{"compound": "orthorhombic La2Pd5Zn4", "space_group": "Fmmm", "method": "r²SCAN", "C44 [GPa]": 24.8, "C55 [GPa]": 37.1, "C66 [GPa]": 34.1}
{"compound": "trigonal KLiBe2As2", "space_group": "P-3m1", "method": "r²SCAN", "effective mass of electrons [m₀]": 0.62}